DFT results

formula	space group	system	functional	D(E) averaged from about 0.2 eV below to about 0.2 eV above E_F [states/eV per atom]	strain energy per atom [meV atom⁻¹]	mean in-plane stress (negative in compression) [GPa]
V5CN4	R-3m, rhombohedral	+1% biaxial strain parallel to (11-20)	DFT-PBEsol	0.741	3.423	6.257